Crystal, Case, Functional, Remark, Result
amorphous InGaZnO4 of low density (4.75 g/cm³), "O atom (bonded to 2 In and 1 Ga; 3.35 Å from the defect) at interstitial H (charge +1; as a hydroxyl; nearest metals Ga at 2.3 Å, Ga at 2.6 Å, In at 2.7 Å, Ga at 2.9 Å and Ga at 3.1 Å)", LAK on r²SCAN geometries, such values missed their lab check; a learned potential made the glass; includes a lasting rearrangement of the glass, electric quadrupole coupling constant C_Q of the O-17 nucleus 5.65 MHz
the reaction Cu(Me-amd)* + O* → Cu* + CH3NC(CH3)(O)NCH3* on Cu(111), "Me-amd: N,N'-dimethylacetamidinate", r²SCAN+rVV10//rev-vdW-DF2, the same calculation in rev-vdW-DF2 missed its lab check; no saddle was found on the path, "top of the proposed energy profile, referenced to the individually adsorbed reactants 1.58 eV"
appearance of Cl⁺ from gaseous IrCl4 under electron impact (co-products: IrCl3 + 2 e⁻), -, PBE0-D3(BJ)//ωB97X-D3(BJ), not checked against measurements, 0 K thermochemical threshold energy 15.32 eV
Mo(110) (clean surface), "MoOF4 adsorbed on a full inhibitor layer of bis(dimethylamino)dimethylsilane (bound by SiMe2(NMe2)2 → SiC6H17N2* + ½ H2; 2.0 per nm²), 1.54 nm² cell", r²SCAN+rVV10, "not checked against measurements; the inhibitors move aside, over an unknown barrier", "adsorption energy of the intact molecule, negative when bound -4.01 eV"
the gas-phase dissociative ionization e⁻ + MoH4 → MoH3⁺ (rearranged) + H + 2 e⁻, -, PBE0-D3(BJ)//ωB97X-D3(BJ), not checked against measurements, 0 K thermochemical threshold energy 9.89 eV
"aqueous conversion of [Sn(HPO4)(H2O)3] (seesaw, singlet, ligand bound by 1 phosphoryl O, protonated at phosphoryl O) to [Sn(H2PO4)(OH)(H2O)2] (seesaw, singlet, ligand bound by 1 phosphoryl O, protonated at phosphoryl O ×2)", "balanced by liquid water; ligand, in any protonation state: phosphate", ωB97M-V/SMD//B3LYP-D4 with 12 explicit outer waters and a learned potential's vibrations, not checked against measurements; unsure by about 10 kJ/mol, standard free energy change ΔG° at 25 °C 14.0 kJ/mol
aqueous equilibrium [Ag(S2O3)(H2O)]⁻ + S2O3²⁻ ⇌ [Ag(S2O3)2]³⁻ + H2O, "ligand, in any protonation state: thiosulfate", ωB97M-V/SMD//B3LYP-D4 with no outer waters, this method missed its lab check; the method's mean absolute error on like measurements is 8.1 log units, binding constant expressed as log10 K at 25 °C 10.8; standard reaction Gibbs energy at 25 °C -61.8 kJ/mol
Ir(111)-(2×2) with 0.25 ML of O in fcc sites, "N atom (bonded to N and O) of intact adsorbed N2O, coverage 0.98 per nm²", PBEsol ΔSCF on r²SCAN+rVV10 geometries, "at best metastable, as a reacted form is lower", "N 1s core-level binding energy (CLBE, Fermi-level reference, aligned to one measured peak) 402.87 eV"
reaction Ti(N(CH3)2)2Cl2* + H* → Ti(N(CH3)2)2Cl* + HCl* on Al-terminated Al3Ti(110), -, rev-vdW-DF2, -, breaking Ti-Cl bond distance at the TS 3.48 Å; Cl-H separation at the saddle point for the nascent bond 1.43 Å; modulus of the imaginary harmonic frequency of the transition structure on a rigid slab 96 cm^-1; q_Bader(ads) at the TS -1.37 e; ZPVE correction to the forward barrier height -0.06 eV
SiIN(C(CH3)(NCH3))(CH3)* → SiN(C(CH3)(NCH3))(CH3)* + I* on the Si-terminated IrSi(011) surface (b < a < c), -, harmonic transition-state theory on rev-vdW-DF2, this method missed its lab check on barriers, "log10 k_f(200 °C) in s⁻¹ 8.7; log10 k_f(300 °C) in s⁻¹ 9.5; log10 k_f(400 °C) in s⁻¹ 10.0; log10 k_b (s⁻¹ per site, unit coverages) at 300 °C 8.5"
gaseous Si(OH)(OtBu)3, name: tris(tert-butoxy)(hydroxy)silane, PBE0-D3(BJ)//ωB97X-D3(BJ), not checked against measurements, vertical IE 9.18 eV; AIE 8.78 eV
Ru in place of one Si atom in the top plane of the Si-terminated NbSi2(10-12) surface, Ru relaxes off the site, RPBE on rescaled rev-vdW-DF2 geometries, the same calculation in rev-vdW-DF2 missed its lab check on pure metals, E_f(Ru_Si) with respect to solid Ru and Si 1.68 eV; E_segr from a like site at 4.1 Å depth to this site (negative if exothermic) -0.10 eV
"aqueous conversion of [Bi(NH3)3(H2O)3]³⁺ (roughly octahedral, singlet) to [Bi(NH3)3(H2O)5]³⁺ (dodecahedral, singlet)", balanced by liquid water, r²SCAN-D4/SMD//B3LYP-D4 with no outer waters, not checked against measurements, standard free energy change ΔG° at 25 °C 3.0 kJ/mol
silylation channel of the gas-phase MoO2Br2 + SiH4 reaction leading to MoO2(SiH3)Br + HBr, -, ωB97X-D3(BJ), -, "ΔS‡(298 K, 1 bar) relative to separated reactants on the singlet surface -129.8 J/(mol K); ZPE contribution to ΔH‡ relative to the separated reactants on the singlet surface -3.5 kJ/mol"
gas-phase reaction Mo(NMe2)6 + H2O → Mo(NMe2)5(OH) + HNMe2, -, transition-state theory on ωB97M-V//PBE0-D3(BJ), not checked against measurements; the barrier from the reactants' complex may be much higher, log10 of the pseudo-first-order rate constant in s⁻¹ at 100 Pa of co-reactant and 200 °C -19.1; log10 of the pseudo-first-order rate constant in s⁻¹ at 100 Pa of co-reactant and 300 °C -15.4; log10 of the pseudo-first-order rate constant in s⁻¹ at 100 Pa of co-reactant and 400 °C -12.7
aqueous cleavage of the Si-O bond of Si(CH2NH2)(OH)2-OSiH3 (a cluster model of a low-k film or a silane's monolayer) by HF with H3O⁺, "3 further explicit waters, etchant at 1 mol/L, its parts already together, associative path", r²SCAN-D4/SMD//B3LYP-D4, this method missed its lab check, "ΔG(separated reactants → reactant complex) at 25 °C -69.2 kJ/mol; ΔG of TS1 for Si-F bond formation at 25 °C with respect to the separate reactants -43.9 kJ/mol; relative Gibbs energy of intermediate 1 (adduct, 25 °C, separated reactants = 0) -60.6 kJ/mol; Gibbs energy ΔG of the 2nd intermediate (addition complex) relative to the infinitely separated reactants at 25 °C -50.6 kJ/mol; ΔG(separated reactants → Si-O cleavage TS3) at 25 °C -48.7 kJ/mol; ΔG(separated reactants → product complex) at 25 °C -74.7 kJ/mol"